{"compound": "N replacing O, plus added F, near the interface of an amorphous Al₂O₃ layer on amorphous InGaZnO₄", "system": "0.2 Å from interface 1 on the amorphous InGaZnO₄ side", "method": "hybrid DFT (HSE06)", "remark": "one site in one model; this method missed its lab check", "isotropic N-14 hyperfine coupling of the atom with the most spin (charge state -1) [MHz]": 28.8}
{"compound": "V_O with added N near the a-HfO₂/a-In₃GaZn₂O₈ interface", "system": "2.9 Å from interface 1 on the amorphous In₃GaZn₂O₈ side", "method": "hybrid DFT (HSE06)", "remark": "one site in one model; this method missed its lab check", "isotropic N-14 hyperfine coupling of the atom with the most spin (charge state 0) [MHz]": 26.0}